Relaxed structures from a DFT study of interstitial Cu at the In core of the perfect 60° dislocation in InP (F-43m)

They can include metastable forms and reference structures, such as a clean host or a free molecule. Learned potentials proposed many of the starting structures, and made any amorphous part.

The defect in the dipole's cell (CuIn288P288, charge +3, net moment 2 μB), relaxed in r2SCAN:
577
Lattice="19.6787 -20.5315 -0.9592 23.5939 20.5315 0.4259 0 0 16.707" pbc="T T T"
P 23.926 -3.85 -0.056
In 19.057 -2.971 -0.062
P 16.708 -3.872 0.043
In 26.338 -2.998 -0.049
P 21.708 -7.253 0.126
P 29.087 -7.184 0.143
In 24.115 -6.41 0.095
P 31.573 -3.563 0.097
P 11.449 -0.722 0.06
P 21.515 -17.53 0.208
In 23.966 -16.646 0.199
P 24.134 -14.083 0.224
In 26.577 -13.25 0.232
P 26.64 -10.666 0.196
In 21.776 -9.814 0.201
In 29.073 -9.796 0.224
In 16.911 -6.417 0.21
In 31.514 -6.223 0.196
In 16.82 -16.683 0.271
P 16.951 -14.129 0.337
In 19.345 -13.237 0.262
P 19.376 -10.68 0.261
In 14.632 -9.86 0.398
P 14.558 -7.33 0.402
In 12.057 -3.165 0.44
In 34.197 -2.901 0.412
P 12.246 -10.712 0.54
In 9.817 -6.637 0.648
P 42.142 -0.465 0.58
In 37.483 0.429 0.62
P 35.007 -0.422 0.702
P 7.399 -7.325 0.766
P 9.783 -4.143 0.806
P 38.015 2.95 0.777
In 5.339 -2.931 0.922
In 33.452 4.064 0.933
In 35.88 7.306 0.909
P 33.463 6.566 1.043
P 6.034 -0.44 1.121
In 1.317 0.471 1.099
P 31.107 3.161 1.094
In 31.005 10.694 1.123
In 8.536 0.409 1.155
P 9.212 2.901 1.194
In 28.649 7.356 1.21
P 28.615 9.875 1.2
In 11.788 3.643 1.305
P 11.77 6.273 1.271
P 26.31 6.416 1.297
In 14.189 7.226 1.331
P 14.205 9.836 1.264
P 21.481 9.815 1.343
In 16.643 10.679 1.329
In 23.875 10.696 1.308
P 16.722 13.261 1.33
P 23.944 13.251 1.345
In 26.333 14.152 1.296
In 26.423 3.871 1.375
P 19.113 6.395 1.388
In 21.517 7.256 1.374
In 19.168 14.095 1.368
P 19.398 16.658 1.435
P 26.534 16.703 1.39
In 21.854 17.548 1.436
P 14.911 -0.535 1.518
P 16.857 2.966 1.458
P 24.088 2.954 1.476
In 19.269 3.834 1.481
In 17.275 0.42 1.639
P 22.15 -0.465 1.73
P 29.311 -0.426 1.723
In 24.516 0.422 1.72
P 20.276 -3.847 2.046
In 22.662 -2.991 2.008
P 27.673 -3.806 2.075
In 15.507 -3.003 2.113
In 30.114 -2.906 2.125
In 31.423 0.823 2.055
P 25.37 -7.243 2.196
In 20.49 -6.4 2.209
In 27.792 -6.383 2.215
In 20.357 -16.654 2.303
P 20.522 -14.097 2.345
In 22.936 -13.225 2.313
P 22.988 -10.662 2.291
P 30.273 -10.715 2.326
In 25.41 -9.817 2.277
P 18.108 -7.27 2.298
P 32.726 -7.157 2.309
P 17.943 -17.572 2.35
In 15.818 -13.24 2.44
In 18.193 -9.82 2.355
P 15.813 -10.702 2.473
In 13.368 -6.513 2.503
In 35.199 -6.388 2.456
P 13.235 -3.987 2.505
P 35.389 -3.809 2.507
In 11.05 -9.916 2.646
In 37.906 -2.995 2.569
P 11.013 -7.407 2.716
P 38.571 -0.49 2.701
In 41.022 0.431 2.677
In 34.063 0.683 2.827
In 6.268 -6.445 2.874
In 8.748 -3.204 2.923
In 36.958 3.917 2.872
P 6.35 -3.908 2.994
P 34.559 3.167 2.999
P 37.025 6.443 2.976
In 32.259 7.38 3.134
P 2.449 -0.427 3.182
In 4.905 0.481 3.207
P 5.475 3.003 3.245
In 29.911 4.032 3.189
P 32.217 9.889 3.182
P 9.51 -0.751 3.265
In 7.979 3.808 3.275
P 8.101 6.387 3.286
P 29.876 6.543 3.258
In 10.56 7.203 3.344
In 27.435 10.722 3.309
In 13 10.753 3.337
P 13.142 2.889 3.422
P 15.454 6.39 3.435
In 25.11 7.281 3.397
P 17.86 9.819 3.423
P 25.062 9.828 3.387
In 20.28 10.672 3.433
P 27.471 13.259 3.369
In 22.773 14.115 3.441
In 13.637 0.358 3.513
P 27.639 3.005 3.454
In 15.575 3.816 3.517
P 22.734 6.395 3.462
In 17.88 7.248 3.468
P 20.359 13.235 3.453
P 23.003 16.671 3.517
In 25.419 17.591 3.49
P 20.508 2.968 3.589
In 22.887 3.842 3.553
P 18.533 -0.454 3.769
P 25.749 -0.475 3.841
In 20.913 0.428 3.784
In 28.066 0.491 3.774
P 23.927 -3.848 4.121
In 19.056 -2.971 4.115
In 26.339 -2.994 4.128
P 16.708 -3.873 4.22
P 11.449 -0.723 4.237
P 21.709 -7.253 4.304
P 29.086 -7.187 4.32
In 24.116 -6.409 4.273
P 31.571 -3.568 4.274
P 21.518 -17.53 4.385
In 16.814 -16.683 4.445
In 23.968 -16.646 4.376
P 24.133 -14.083 4.401
In 26.577 -13.251 4.41
In 19.348 -13.237 4.441
P 19.378 -10.68 4.439
P 26.639 -10.668 4.373
In 21.778 -9.813 4.379
In 29.073 -9.798 4.401
In 16.91 -6.418 4.386
In 31.514 -6.226 4.374
P 16.957 -14.13 4.517
In 14.63 -9.862 4.573
P 14.558 -7.331 4.578
In 12.057 -3.166 4.617
In 34.197 -2.896 4.586
P 12.247 -10.716 4.714
In 9.816 -6.639 4.823
P 42.146 -0.467 4.758
In 37.477 0.433 4.795
P 7.399 -7.334 4.941
P 35.003 -0.419 4.873
P 38.007 2.953 4.945
P 9.783 -4.146 4.983
In 5.338 -2.93 5.1
In 33.451 4.061 5.113
In 35.865 7.3 5.074
P 33.448 6.566 5.191
P 6.033 -0.439 5.299
In 8.535 0.409 5.332
In 1.319 0.471 5.275
P 31.099 3.171 5.251
In 31.006 10.682 5.285
P 9.212 2.901 5.37
P 11.769 6.273 5.447
In 28.652 7.349 5.358
P 14.205 9.835 5.44
P 28.613 9.871 5.382
In 11.787 3.643 5.482
In 26.438 3.875 5.536
P 26.307 6.419 5.48
In 14.188 7.226 5.507
In 21.521 7.256 5.549
P 21.483 9.815 5.52
In 16.643 10.679 5.505
In 23.878 10.694 5.483
P 23.944 13.25 5.521
P 16.722 13.26 5.506
In 19.168 14.094 5.544
In 26.334 14.149 5.472
P 16.856 2.966 5.636
P 24.1 2.957 5.649
P 19.116 6.396 5.565
P 19.399 16.656 5.612
P 26.534 16.701 5.566
In 21.854 17.547 5.613
P 14.911 -0.535 5.695
In 19.267 3.834 5.659
In 17.275 0.42 5.816
P 22.151 -0.464 5.906
P 29.316 -0.423 5.895
In 24.517 0.425 5.894
P 20.277 -3.847 6.223
In 22.662 -2.99 6.184
In 31.421 0.845 6.216
P 27.674 -3.804 6.252
In 15.507 -3.003 6.29
In 30.116 -2.901 6.3
P 25.371 -7.243 6.373
In 20.489 -6.399 6.386
In 27.793 -6.381 6.391
P 17.943 -17.572 6.523
In 20.357 -16.654 6.478
P 20.521 -14.097 6.525
In 22.936 -13.225 6.491
P 22.988 -10.662 6.469
P 30.273 -10.716 6.503
In 18.192 -9.82 6.531
In 25.41 -9.816 6.454
P 18.108 -7.27 6.475
P 32.726 -7.159 6.486
In 15.814 -13.24 6.613
P 15.812 -10.703 6.649
In 35.199 -6.389 6.631
In 13.367 -6.514 6.678
P 13.235 -3.988 6.681
P 35.389 -3.811 6.68
In 37.906 -2.995 6.744
In 11.049 -9.918 6.816
P 11.013 -7.409 6.891
P 38.573 -0.49 6.873
In 41.023 0.431 6.852
In 6.269 -6.448 7.046
In 34.054 0.674 7.003
In 36.959 3.917 7.046
In 8.748 -3.205 7.099
P 37.02 6.444 7.143
P 6.35 -3.91 7.169
P 34.566 3.157 7.172
In 29.908 4.044 7.338
In 32.254 7.376 7.282
P 9.509 -0.752 7.442
P 2.449 -0.427 7.36
In 4.905 0.482 7.385
P 5.475 3.003 7.422
P 29.868 6.551 7.432
P 32.216 9.887 7.353
In 7.979 3.808 7.453
P 8.101 6.386 7.463
In 10.56 7.202 7.521
In 27.436 10.72 7.483
In 13.001 10.752 7.514
P 27.471 13.258 7.548
P 13.142 2.889 7.599
P 27.641 3.006 7.626
P 15.453 6.39 7.611
P 22.733 6.396 7.641
In 17.88 7.248 7.643
In 25.11 7.281 7.573
P 17.86 9.82 7.599
P 25.061 9.829 7.565
In 20.28 10.672 7.609
P 20.359 13.236 7.63
In 22.773 14.115 7.617
In 13.637 0.359 7.69
In 15.574 3.817 7.694
In 22.892 3.843 7.724
P 23.003 16.671 7.694
In 25.418 17.591 7.665
P 20.512 2.969 7.764
P 18.535 -0.454 7.946
In 28.066 0.492 7.941
P 25.749 -0.474 8.015
In 20.915 0.429 7.961
P 23.928 -3.847 8.297
In 19.056 -2.971 8.291
In 26.34 -2.993 8.303
In 24.116 -6.408 8.449
P 16.708 -3.873 8.396
P 31.572 -3.568 8.449
P 11.449 -0.725 8.41
P 26.64 -10.668 8.55
P 21.708 -7.253 8.481
P 29.087 -7.187 8.497
P 21.516 -17.53 8.561
In 16.82 -16.682 8.619
In 23.966 -16.646 8.553
P 24.134 -14.084 8.578
In 26.577 -13.251 8.587
In 19.343 -13.237 8.619
P 19.376 -10.68 8.617
In 21.776 -9.813 8.556
In 29.073 -9.798 8.578
In 16.91 -6.418 8.563
In 31.514 -6.225 8.55
P 16.949 -14.129 8.695
In 14.63 -9.862 8.747
P 14.558 -7.332 8.755
In 12.057 -3.168 8.793
In 34.199 -2.903 8.761
P 12.246 -10.715 8.887
P 42.142 -0.466 8.936
In 9.816 -6.64 8.997
P 35.014 -0.428 9.041
In 37.483 0.43 8.967
P 7.399 -7.332 9.116
P 38.017 2.951 9.115
P 9.783 -4.146 9.16
In 35.865 7.301 9.239
In 5.338 -2.93 9.275
In 33.444 4.063 9.266
P 33.448 6.566 9.346
P 31.097 3.163 9.402
In 31.005 10.684 9.449
P 6.034 -0.44 9.475
In 8.536 0.409 9.509
In 1.317 0.471 9.453
P 9.212 2.902 9.547
In 28.653 7.35 9.53
P 11.77 6.273 9.624
P 14.205 9.836 9.617
P 28.614 9.872 9.562
In 26.333 14.153 9.646
In 11.788 3.644 9.659
In 26.434 3.875 9.7
P 19.113 6.395 9.741
P 26.309 6.42 9.66
In 14.189 7.227 9.684
In 21.516 7.256 9.723
P 21.481 9.816 9.696
In 16.643 10.68 9.682
In 23.875 10.696 9.658
P 16.722 13.262 9.684
P 23.944 13.251 9.697
In 19.168 14.095 9.721
P 26.533 16.703 9.742
P 16.857 2.966 9.812
P 24.098 2.956 9.825
In 19.268 3.834 9.833
P 19.397 16.658 9.789
In 21.853 17.548 9.789
P 14.911 -0.535 9.871
In 17.275 0.42 9.992
P 22.155 -0.463 10.084
P 29.311 -0.427 10.066
In 24.522 0.425 10.07
In 31.427 0.827 10.345
P 20.277 -3.847 10.399
P 27.674 -3.804 10.428
In 22.663 -2.989 10.361
P 25.37 -7.242 10.549
In 15.507 -3.004 10.466
In 30.115 -2.903 10.474
P 22.988 -10.662 10.646
In 25.41 -9.816 10.631
In 20.489 -6.4 10.563
In 27.793 -6.382 10.567
P 17.941 -17.572 10.701
In 20.356 -16.655 10.656
P 20.521 -14.098 10.7
In 22.936 -13.225 10.667
P 30.274 -10.715 10.68
In 18.19 -9.821 10.709
P 18.107 -7.271 10.651
P 32.726 -7.157 10.663
In 15.804 -13.242 10.793
P 15.808 -10.704 10.826
In 35.199 -6.387 10.81
In 13.368 -6.513 10.854
P 13.235 -3.987 10.858
P 35.386 -3.808 10.861
In 37.904 -2.994 10.921
In 11.051 -9.915 10.986
In 41.019 0.431 11.031
P 11.013 -7.407 11.068
P 38.566 -0.488 11.054
In 6.269 -6.446 11.22
In 34.045 0.653 11.16
In 36.977 3.913 11.215
P 6.35 -3.909 11.346
In 8.748 -3.203 11.275
P 34.583 3.136 11.304
P 37.001 6.44 11.321
In 32.269 7.397 11.427
P 2.449 -0.427 11.537
In 29.896 4.02 11.475
P 32.215 9.898 11.525
P 9.51 -0.751 11.619
In 4.905 0.481 11.561
P 5.475 3.002 11.599
In 7.979 3.808 11.629
P 8.101 6.387 11.64
P 29.881 6.541 11.621
In 10.56 7.203 11.698
In 25.099 7.285 11.742
P 25.058 9.832 11.741
In 27.428 10.73 11.653
In 13.001 10.753 11.691
P 27.469 13.265 11.723
P 13.142 2.889 11.775
P 27.632 3.005 11.798
P 15.453 6.39 11.788
P 22.726 6.395 11.816
In 17.88 7.249 11.821
P 17.86 9.82 11.776
In 20.279 10.672 11.786
P 20.359 13.236 11.806
In 22.772 14.115 11.794
In 25.419 17.591 11.842
In 13.637 0.358 11.866
P 20.509 2.967 11.94
In 15.575 3.817 11.871
In 22.888 3.842 11.898
P 23.003 16.672 11.87
P 18.533 -0.455 12.122
In 20.913 0.427 12.136
In 28.078 0.497 12.118
P 25.759 -0.47 12.194
P 23.93 -3.845 12.474
In 19.055 -2.973 12.468
In 26.342 -2.989 12.48
In 24.117 -6.406 12.626
P 16.707 -3.876 12.573
P 31.57 -3.566 12.626
P 11.45 -0.722 12.591
P 21.516 -17.53 12.738
In 23.967 -16.646 12.73
P 26.64 -10.667 12.726
In 21.777 -9.812 12.732
P 21.71 -7.251 12.657
P 29.086 -7.185 12.674
In 16.907 -6.422 12.739
In 31.513 -6.224 12.728
In 16.817 -16.683 12.798
P 24.134 -14.083 12.754
In 26.577 -13.25 12.763
In 19.344 -13.237 12.793
P 19.377 -10.68 12.793
In 29.073 -9.796 12.755
P 16.95 -14.13 12.868
In 14.623 -9.869 12.924
P 14.553 -7.337 12.932
In 34.193 -2.9 12.942
In 12.057 -3.165 12.97
P 12.231 -10.723 13.065
P 42.143 -0.466 13.112
In 37.47 0.431 13.147
In 9.816 -6.638 13.174
P 34.989 -0.416 13.224
P 7.399 -7.33 13.292
P 9.783 -4.144 13.336
P 38.009 2.953 13.297
In 33.557 4 13.429
In 35.877 7.295 13.436
In 5.338 -2.931 13.452
P 33.403 6.561 13.542
In 1.318 0.471 13.629
P 31.089 3.226 13.6
In 31.001 10.688 13.62
P 6.034 -0.44 13.652
In 8.535 0.409 13.685
P 9.212 2.902 13.724
In 28.615 7.374 13.697
P 28.608 9.887 13.733
In 11.788 3.643 13.836
P 11.77 6.273 13.801
P 26.291 6.42 13.833
P 14.205 9.836 13.794
In 23.874 10.697 13.836
In 26.332 14.153 13.824
In 26.428 3.88 13.87
P 19.113 6.396 13.918
In 14.189 7.227 13.861
In 21.516 7.257 13.902
P 21.48 9.816 13.873
In 16.643 10.679 13.859
P 16.722 13.261 13.86
P 23.943 13.252 13.875
In 19.168 14.095 13.898
P 26.533 16.703 13.92
P 14.912 -0.534 14.048
P 16.857 2.966 13.989
P 24.095 2.956 13.999
In 19.269 3.835 14.011
Cu 31.281 5.52 14.043
P 19.398 16.657 13.965
In 21.854 17.547 13.966
P 29.342 -0.386 14.249
In 17.276 0.421 14.169
In 24.519 0.424 14.244
P 22.152 -0.463 14.259
In 22.662 -2.99 14.537
P 20.277 -3.847 14.576
P 27.683 -3.788 14.605
In 15.509 -3.002 14.643
P 25.376 -7.236 14.726
In 20.489 -6.399 14.739
In 27.799 -6.371 14.744
In 30.126 -2.881 14.653
In 31.421 0.903 14.68
In 20.356 -16.654 14.832
In 22.937 -13.224 14.843
P 22.99 -10.659 14.822
In 25.412 -9.812 14.807
P 18.107 -7.27 14.828
P 32.727 -7.157 14.839
P 17.94 -17.572 14.878
P 20.522 -14.097 14.875
P 30.274 -10.715 14.857
In 18.19 -9.82 14.884
In 15.814 -13.238 14.966
P 15.808 -10.701 15.002
In 13.371 -6.509 15.033
In 35.199 -6.387 14.986
P 13.236 -3.984 15.035
P 35.387 -3.808 15.036
In 37.906 -2.995 15.098
In 11.064 -9.904 15.175
P 11.015 -7.398 15.245
P 38.566 -0.487 15.227
In 41.019 0.431 15.205
In 6.269 -6.448 15.4
In 34.084 0.684 15.363
In 36.984 3.915 15.407
P 6.35 -3.91 15.523
In 8.748 -3.204 15.453
P 34.585 3.165 15.544
P 37.014 6.441 15.507
P 2.449 -0.427 15.713
In 4.905 0.481 15.738
In 32.306 7.46 15.733
P 32.214 9.942 15.707
P 9.509 -0.751 15.795
P 5.475 3.002 15.776
In 7.979 3.808 15.806
In 29.832 3.998 15.81
P 8.101 6.387 15.816
P 29.882 6.555 15.76
In 27.428 10.728 15.837
In 10.561 7.203 15.875
In 25.1 7.286 15.929
P 25.058 9.832 15.918
In 13.001 10.753 15.867
P 27.469 13.263 15.901
In 13.637 0.358 16.043
P 13.142 2.889 15.952
P 27.58 2.979 15.98
In 15.575 3.817 16.048
P 15.453 6.39 15.965
P 22.728 6.395 15.994
In 17.88 7.248 15.998
P 17.86 9.819 15.953
In 20.279 10.672 15.963
P 20.359 13.236 15.983
In 22.772 14.115 15.971
P 23.003 16.672 16.047
In 25.418 17.592 16.02
P 20.511 2.969 16.117
In 22.891 3.843 16.078
P 18.534 -0.453 16.299
In 20.915 0.429 16.314
In 28.06 0.467 16.302
P 25.74 -0.482 16.371
